compound, space group, case, method, result
Ge1 Ru1, No. 62, spin-orbit: if heavy, r2SCAN meta-GGA, "logarithmic moment ω_log of the Eliashberg spectral function at the r2SCAN level, after any spin-orbit correction 18.3 meV; clean-limit London penetration depth (r2SCAN, with any spin-orbit correction) 70 nm; ξ0 (clean limit, r2SCAN + any SOC correction) 865 nm; λ × mean-squared phonon energy from r2SCAN (SOC correction included, if any) 173 meV²"
As2 Ca1 In2 S2 Se2, No. 166, -, r2SCAN with spin-orbit coupling, "E_inv (r2SCAN, negative for inverted bands) -0.29 eV"